Simulation summary

compound, symmetry, system, theory, result
Lu2Y, "P6/mmm, hexagonal", -, r²SCAN, volume per atom 30.6 Å³ per atom
AsO6Sb3, "P21, monoclinic", -, HSE, volume per atom 20.6 Å³ per atom
MnN, P63mc, -, r²SCAN, shear modulus G 44 GPa; Young's modulus 120 GPa
LiAl3SiAs2, P3m1, "temperature: 300, carriers: holes, doping: 19", r²SCAN, calculated band gap including spin-orbit coupling 0.76 eV